{"formula": "DyMoO4Cl", "sg": "C2/m", "case": "F on O's site, site 8j at 0.2 0.31 0.15", "xc": "r2SCAN with HSE06 band edges", "zero phonon line (hole capture at charge 0) [eV]": 2.67, "relaxation energy (hole capture at charge 0) [eV]": 1.53, "mean phonon energy (hole capture at charge 0) [meV]": 56, "classical barrier to nonradiative capture (hole capture at charge 0) [eV]": 0.21, "emission peak if radiative (hole capture at charge 0) [eV]": 1.14, "emission width at 300 K (hole capture at charge 0) [eV]": 0.77}
{"formula": "Ho-Zn compound Ho2Zn17", "sg": "R-3m, rhombohedral", "case": "(0001) slab, outermost layer Ho2Zn6, subsurface Zn", "xc": "r2SCAN meta-GGA", "work function [eV]": 4.34}
{"formula": "C8H18Cu3N12O6S2", "sg": "P-1, triclinic", "case": "(0 0 1) slab, outermost layer H, subsurface H, H, C and N, from the bulk band edges", "xc": "r2SCAN+rVV10", "electron affinity [eV]": 4.20}
{"formula": "zircon-type ZrSiO4", "case": "N atom occupying an O lattice site adjacent to a P atom occupying a Si lattice site", "xc": "HSE06 hybrid DFT", "remark": "N_O–P_Si(+5) may not be converged; the host may rearrange around N_O–P_Si(+5)", "net spin moment (charge +5) [μB]": 1}
{"formula": "c-Si", "case": "substitutional Pt", "xc": "r2SCAN with HSE06 band edges", "zero phonon line (electron capture at charge +1) [eV]": 0.79, "relaxation energy (electron capture at charge +1) [eV]": 0.17, "mean phonon energy (electron capture at charge +1) [meV]": 34, "lower bound on the Huang Rhys factor (electron capture at charge +1)": 5.0, "classical barrier to nonradiative capture (electron capture at charge +1) [eV]": 0.58, "emission peak if radiative (electron capture at charge +1) [eV]": 0.62}
{"formula": "ordered AgAlSe0.5S1.5", "sg": "C2, monoclinic", "case": "neutral S vacancy defect, site 4c at 0.25 0.27 0.7, S-rich", "xc": "r2SCAN meta-GGA", "defect formation energy [eV]": 3.09}
{"formula": "potassium sulfide (K2S3)", "sg": "Cmc21, orthorhombic", "case": "(1 1 0) slab, outermost layer K, subsurface S and S", "xc": "r2SCAN+rVV10", "tensile surface stress averaged over directions [N/m]": 0.0}
{"formula": "corundum-type In2O3", "case": "C atom occupying an O lattice site", "xc": "HSE06 hybrid DFT", "remark": "further charges may be stable", "transition level above valence band (+4/+3) [eV]": 2.01, "transition level below conduction band (+4/+3) [eV]": 0.73, "transition level above valence band (+3/+2) [eV]": 2.49, "transition level below conduction band (+3/+2) [eV]": 0.25, "transition level above valence band (+2/+1) [eV]": 2.66, "transition level below conduction band (+2/+1) [eV]": 0.07}
{"formula": "Yb2O2Se", "sg": "P-3m1, trigonal", "case": "(0001) slab, outermost layer O, subsurface Yb", "xc": "r2SCAN meta-GGA", "work function [eV]": 5.21}
{"formula": "sodium zinc phosphide (NaZnP)", "sg": "P4/nmm, tetragonal", "case": "H in an interstitial position", "xc": "r2SCAN with HSE06 band edges", "zero phonon line (electron capture at charge 0) [eV]": 1.17, "relaxation energy (electron capture at charge 0) [eV]": 1.29}
{"formula": "strontium yttrium aluminum oxide (Sr6Y2Al4O15)", "sg": "C2, monoclinic", "case": "(0 0 1) slab, outermost layer SrO, subsurface Sr, from the bulk band edges", "xc": "HSE06 hybrid DFT", "ionization potential [eV]": 5.06}
{"formula": "cooperite (PtS)", "case": "Pt self-interstitial, in the growth that favours it most", "xc": "r2SCAN with HSE06 band edges", "remark": "further charges may be stable", "formation energy with Fermi level in mid gap [eV]": 3.70}
{"formula": "yttrium scandium oxide (YScO3)", "sg": "R-3, rhombohedral", "case": "(0001) slab, outermost layer Y, subsurface 3 O, from the bulk band edges", "xc": "HSE06 hybrid DFT", "ionization potential [eV]": 4.61}
{"formula": "ordered Mg0.75Cd0.25Te", "sg": "P-4m2, tetragonal", "case": "(0 0 1) slab, outermost layer half a plane of Cd, subsurface Te", "xc": "r2SCAN+rVV10", "tensile surface stress averaged over directions [N/m]": 0.0}
{"formula": "zinc beryllium oxide (Zn3BeO4)", "sg": "Pmn21, orthorhombic", "case": "(0 1 0) slab, outermost layer Zn2O2, subsurface BeO", "xc": "r2SCAN meta-GGA", "outer atoms move out from slab middle (O) [Å]": -0.02, "outer atoms move out from slab middle (Zn) [Å]": -0.30}
{"formula": "wurtzite-stannite Cu2CdSiS4", "case": "Ni atom occupying a Cu lattice site", "xc": "r2SCAN with HSE06 band edges", "transition level above valence band (+1/0) [eV]": 0.82, "transition level below conduction band (+1/0) [eV]": 1.51, "transition level above valence band (0/-1) [eV]": 1.99, "transition level below conduction band (0/-1) [eV]": 0.34}